Calculated properties

[r2SCAN+rVV10] clean (001)-oriented monoclinic HfO2 surface, surface Hf atom (bonded to 4 O, and to C of the adsorbate; 0.9 Å below the adsorbate-free surface's top heavy atom) beside intact adsorbed SiMe3(NHSiMe3), 0.95 nm⁻² coverage (remark: the surface is metastable, as it has a lower form; at best metastable, as a reacted form is lower; a bond of the surface opens): length of the shortest hafnium–oxygen bond = 1.90 Å, length of the longest hafnium–oxygen bond = 2.08 Å, r(Hf_surf–C_ads) = 2.55 Å